First-principles data

crystal, system, method, remark, energy of mixing from TaS2 and NbS2 as such sheets [meV/atom]
ordered Ta0.75Nb0.25S2, freestanding sheet, PBEsol, doubtful: the cell and its end members may not have kept one structure, -1.665